{"compound": "SmBi₂O₄I", "space_group": "P4/mmm, No. 123", "method": "DFT (r2SCAN)", "electron effective mass m* [m_e]": 0.24}
{"compound": "BaEuCu₂Se₂F₂", "space_group": "P4mm, No. 99", "method": "DFT (r2SCAN)", "electron effective mass m* [m_e]": 0.32}
{"compound": "Na₂BaAs₄", "space_group": "C2/c, No. 15", "method": "r2SCAN+rVV10", "electron effective mass m* [m_e]": 0.46}
{"compound": "PmAgCr₂O₈", "space_group": "I4̄m2, No. 119", "method": "DFT (r2SCAN)", "electron effective mass m* [m_e]": 1.60}
{"compound": "LiBaCeSe3", "space_group": "Cmcm", "method": "r2SCAN+rVV10", "electron effective mass m* [m_e]": 0.59}
{"compound": "KBa₂BiO₅", "space_group": "Immm, No. 71", "method": "DFT (r2SCAN)", "electron effective mass m* [m_e]": 0.90}
{"compound": "K₃Sb(NO₃)₃F₃", "space_group": "Cmc2₁, No. 36", "method": "DFT (r2SCAN)", "electron effective mass m* [m_e]": 8.60}
{"compound": "Ta₃TeI₄Cl₃", "space_group": "P3m1, No. 156", "method": "r2SCAN+rVV10", "electron effective mass m* [m_e]": 2.10}
{"compound": "Au(O₂)Cl", "space_group": "C2/c, No. 15", "method": "r2SCAN+rVV10", "electron effective mass m* [m_e]": 1.80}
{"compound": "Li2CuBr2Cl", "space_group": "Cmc21", "method": "DFT (r2SCAN)", "electron effective mass m* [m_e]": 0.40}
{"compound": "BaLa₂(Te₃O₈)(TeO₃)₂", "space_group": "C2/c, No. 15", "method": "DFT (r2SCAN)", "electron effective mass m* [m_e]": 4.10}
{"compound": "LaCeGeCl2", "space_group": "P3m1", "method": "r2SCAN+rVV10", "electron effective mass m* [m_e]": 0.45}
{"compound": "C₆H₄Cu₂N₂S₂", "space_group": "Ama2, No. 40", "method": "r2SCAN+rVV10", "electron effective mass m* [m_e]": 1.50}
{"compound": "Ba₂GeS₄", "space_group": "Pnma, No. 62", "method": "r2SCAN+rVV10", "electron effective mass m* [m_e]": 0.63}
{"compound": "CaCrO4", "space_group": "I41/a", "method": "DFT (r2SCAN)", "electron effective mass m* [m_e]": 2.60}
{"compound": "Bi₂MnCrO₆", "space_group": "P1, No. 1", "method": "r2SCAN+U", "electron effective mass m* [m_e]": 1.00}
{"compound": "BaEr₄Si₅O₁₇", "space_group": "P2₁/m, No. 11", "method": "DFT (r2SCAN)", "electron effective mass m* [m_e]": 0.48}
{"compound": "Ca₄CeN₄", "space_group": "C2/m, No. 12", "method": "DFT (r2SCAN)", "electron effective mass m* [m_e]": 0.54}
{"compound": "danburite (CaSi₂B₂O₈)", "method": "DFT (r2SCAN)", "electron effective mass m* [m_e]": 0.55}
{"compound": "Li₂PbGeTe₄", "space_group": "Cm, No. 8", "method": "r2SCAN+rVV10", "electron effective mass m* [m_e]": 0.68}
{"compound": "C9H9N3O6RbS2V", "space_group": "P-1", "method": "r2SCAN+rVV10", "electron effective mass m* [m_e]": 29.00}
{"compound": "HgCd₂Cl₆", "space_group": "C2/m, No. 12", "method": "r2SCAN+rVV10", "electron effective mass m* [m_e]": 0.48}
{"compound": "ZnVP₂O₇", "space_group": "P2₁/c, No. 14", "method": "r2SCAN+U", "electron effective mass m* [m_e]": 0.54}
{"compound": "TiO(SO4)", "space_group": "C2/c", "method": "DFT (r2SCAN)", "electron effective mass m* [m_e]": 3.90}
{"compound": "Li₂V(CO₃)(PO₄)", "space_group": "P2₁, No. 4", "method": "r2SCAN+U", "electron effective mass m* [m_e]": 14.00}
{"compound": "CuAlSnS₄", "space_group": "Imma, No. 74", "method": "DFT (r2SCAN)", "electron effective mass m* [m_e]": 0.74}
{"compound": "ZnIn₂Se₂S₂", "space_group": "P1, No. 1", "method": "r2SCAN+rVV10", "electron effective mass m* [m_e]": 0.19}
{"compound": "BaGa₂Cl₈", "space_group": "P2/c, No. 13", "method": "r2SCAN+rVV10", "electron effective mass m* [m_e]": 0.66}
{"compound": "Rb₂LiScCl₆", "space_group": "Fm3̄m, No. 225", "method": "r2SCAN+rVV10", "electron effective mass m* [m_e]": 3.40}
{"compound": "K₅BrCl₄", "space_group": "R3̄m, No. 166", "method": "r2SCAN+rVV10", "electron effective mass m* [m_e]": 0.44}
{"compound": "LaGa₂Br₅", "space_group": "C2/c, No. 15", "method": "r2SCAN+rVV10", "electron effective mass m* [m_e]": 1.90}
{"compound": "Eu₂TeI₂", "space_group": "R3̄m, No. 166", "method": "r2SCAN+rVV10", "electron effective mass m* [m_e]": 0.57}